Computed values

As2K2S6Sn (P-3, no. 147); rev-vdW-DF2; magnetization M 0.00 μB per atom
LiSnCl3 (R-3); GGA-PBE; magnetization M 0.00 μB per atom
CaPt2Sc (Fm-3m, no. 225); GGA-PBEsol; magnetization M 0.00 μB per atom
CFLiO3Sr (P-6, no. 174); r²SCAN+rVV10; magnetization M 0.00 μB per atom
FeGe2MnTc4 (P4/mmm, no. 123); r²SCAN; magnetization M 0.00 μB per atom
Cd2Li2O9W2 (P-3c1, no. 165); r²SCAN; magnetization M 0.00 μB per atom
In2Ni3Tl (P6/mmm, no. 191); r²SCAN+rVV10; magnetization M 0.00 μB per atom
CsPS4Zn (P21, no. 4); r²SCAN+rVV10; magnetization M 0.00 μB per atom
Li4CaSn4Te7 (P21/m); r²SCAN+rVV10; magnetization M 0.00 μB per atom
Ba4InSn3 (Pmm2, no. 25); r²SCAN; magnetization M 0.00 μB per atom
Ba3UO6 (R-3); r²SCAN; magnetization M 0.00 μB per atom
CaHISe (Pmn21, no. 31); r²SCAN+rVV10; magnetization M 0.00 μB per atom
InTeTh (P4/nmm, no. 129); GGA-PBEsol; magnetization M 0.00 μB per atom
PoTe (P4/mmm, no. 123); r²SCAN+rVV10; magnetization M 0.00 μB per atom
H4RbY (R-3m, no. 166); r²SCAN; magnetization M 0.00 μB per atom
H6LuSrTc (P63mc, no. 186); r²SCAN; magnetization M 0.00 μB per atom